We ran PBEsol + harmonic transition-state theory on rescaled r²SCAN geometries and vibrations on Cl interstitial migration in tetragonal Nb4N3 [I4/mmm, #139] (kick-out path with Cl replacing lattice N, slowest axis, lying in the (001) plane) (remark: not checked against measurements; the small cell strains the saddle, raising its energy; a lower path may have been missed; most of the impurity would be trapped at vacancies, so a measured diffusivity would be lower) and found that its common logarithm of the diffusion constant in m² s⁻¹ at 100 °C is -58.6, its common logarithm of the diffusion constant in m² s⁻¹ at 400 °C is -35.1, its common logarithm of the diffusion constant in m² s⁻¹ at 800 °C is -24.2, its diffusion Ea (local Arrhenius slope, 400 °C) is 3.90 eV and its log₁₀[D₀/(m² s⁻¹)] at 400 °C is -5.8.
When an adsorbed Ir monomer on Ni(111) stretched biaxially by 1.5% is calculated with RPBE (remark: the same calculation in r2SCAN+rVV10 missed its lab check on metal adatoms), the Ead, free-atom reference (negative for exothermic adsorption) is -4.577 eV.
We ran hybrid DFT (HSE06) on a Si vacancy near the interface of SiO2 on the polar faces of 4H-SiC (model 3) (3.2 Å into the 4H-SiC from interface 1, the Si face, (0001), of 4H-SiC against SiO2, at a site bonded to 4 C) (remark: one site in one model; this method missed its lab check) and found that its (-2/-3) charge transition level above the VBM of amorphous SiO2 is 5.28 eV and its (-2/-3) charge transition level below the CBM of amorphous SiO2 is 2.19 eV.
When AlP (F-43m) with S on 6.25% of the P sites (1.5×10²¹ cm⁻³) (periodic array of neutral dopants, at the undoped r2SCAN lattice, no spin-orbit coupling) is calculated with TASK on r²SCAN geometries (remark: not checked against measurements), the Fermi energy above the conduction band edge for jellium doping of the pure host to the same electron density is 0.567 eV.
We ran r²SCAN+rVV10 on the band of the Ga-N stretch of N bonded to three Ga and Hf (mixed with the symmetric Hf-N stretch of N bonded to three Ga and Hf; the higher in wavenumber of 2 such; one mode per cell) at the reacting site after the step HfCl4 → HfCl3* + Cl* on bare GaN(10-10) (supercell cross-section 1.0 nm²) (remark: not checked against measurements; the product may have lower forms) and found that its surface-normal component of the infrared intensity per cell is 34 km/mol.
We ran HSE06 + one-dimensional multiphonon theory on a pair made of a C-for-Si substitution and interstitial H in alpha-quartz SiO2 (total magnetic moment 1 μB for q = 0 and 0 μB for q = -1, metastable configuration at q = 0) (remark: one charge is never the lowest (negative U); such values missed their lab check badly, and real capture can be far faster) and found that its direct multiphonon electron capture cross-section at 300 K, charge state 0 is 1.1e-14 cm², its direct multiphonon electron capture cross-section at 150 K, charge state 0 is 1.5e-14 cm², its direct multiphonon electron capture cross-section at 450 K, charge state 0 is 8.6e-15 cm², its nonradiative electron capture coefficient at 300 K, direct multiphonon emission, for a center initially in charge state 0 is 1.8e-07 cm³/s and its local Arrhenius activation energy of the electron-capture cross-section σn at about 300 K, trap charge 0 before capture is -0.01 eV.
When SiH3SiH2SiH2 on the Co/Si-terminated (100) surface of CoSi at an initial CO coverage of 3.4 nm⁻² (cell cross-section 1.17 nm^2) is calculated with rev-vdW-DF2 (remark: an adsorbate has partly split), the shortest Si–Co bond length between adsorbate and surface is 2.25 Å, the shortest Si_ads–Si_surf distance is 2.45 Å, the shortest H–Co bond length between adsorbate and surface is 1.53 Å, the r_max(Si–H), adsorbate-internal bonds is 1.77 Å and the maximum Si-Si bond length within the adsorbate is 2.82 Å.
We ran r²SCAN+rVV10 on the reaction O-H* + Co(iPr-amd)2 → O-Co(iPr-amd)* + HiPr-amd (first ligand exchange; iPr-amd = N,N'-diisopropylacetamidinato) on hydroxylated α-Al2O3(0001) surface (15.3 bridging OH nm⁻²) (periodic surface cell, 1.37 nm²) (remark: crowded by its periodic images) and found that its net charge of the reacting O atom from Bader analysis of the transition state is -1.52 e, its net charge of the reacting H atom from Bader analysis of the transition state is 0.57 e and its net charge of the reacting Co atom from Bader analysis of the transition state is 1.29 e.
When a free-standing ZrO2 slab (parent phase: polar orthorhombic Pca21, orientation: (001), cation layers: 6) (c-axis polarization, (1×2) surface cell, passivated with 2 OH⁻ at the positive polar face and 2 H⁺ at the negative polar face, 1 Y on Zr sites plus 1 H interstitials in a 53 Å² cell, dopants in the top cation layer at the negative polar face) is calculated with r²SCAN+rVV10 (remark: not checked against measurements; sensitive to the arrangement of H; the k-mesh can miss a band edge), the ionization energy at the positive polar face is 6.68 eV, the IP on the negative side of the polarization is 5.76 eV, the electron affinity (positive polarization face) is 2.66 eV, the χ (P⁻ surface) is 1.74 eV and the calculated bandgap energy (counting any surface states) is 4.0 eV.
When a pair made of a C-for-O substitution and a W-for-Hf substitution in HfZrO4 [Pc, #7] (polar orthorhombic phase, Hf and Zr in alternate (001) planes, charge 0, at a 3-fold site of O, C1 symmetry, atom: the defect's C, with 1 W, 1 Hf, 1 Zr and 4 O as neighbours) is calculated with DFT (r2SCAN), the highest single-atom vibrational wavenumber with all other atoms frozen is 1043 1/cm, the Einstein wavenumber along the intermediate principal axis (all other atoms fixed) is 513 1/cm and the Einstein wavenumber along the softest principal axis (all other atoms fixed) is 398 1/cm.
When an O atom (bonded to 4 Zn; 2.76 Å from the defect) at interstitial H (charge -1; as H on metal; nearest metals In at 1.8 Å, Zn at 1.9 Å, Zn at 2.1 Å, In at 2.9 Å and In at 2.9 Å) in amorphous oxide of In and Zn in the atomic ratio 1:2 is calculated with DFT (r2SCAN) (remark: not checked against measurements; a learned potential made the glass; usually not the lowest form at this charge; without the cell's charged background, about 0.2 eV higher per unit of positive charge; with the core hole its sign may differ), the O 1s XPS binding energy shift (initial-state approximation) referenced to the mean of all O sites in the defect-free film is -0.23 eV and the O 1s BE shift (initial state only, same atom, defective minus pristine) is 0.03 eV.
We ran TASK on r²SCAN geometries on heavily Si-doped GaAlAs2 (P-4m2) with 6.25% substitution on the Al sublattice (6.8×10²⁰ cm⁻³) (ordered alloy, periodically repeated neutral dopants, lattice constants fixed at the undoped r2SCAN values, no SOC) (remark: not checked against measurements; the sampled k-points may miss some valleys) and found that its penetration of the Fermi level into the conduction band is 0.447 eV.